First-principles data

| Formula | System | Method | Energy relative to the unstrained cell [meV/atom] | Uniaxial stress, positive in tension [N/m] |
|---|---|---|---|---|
| CdBr2 | sheet, uniaxial strain of +2% in the sheet plane, transverse to the shortest primitive vector | DFT (LDA) | 1.559 | 0.552 |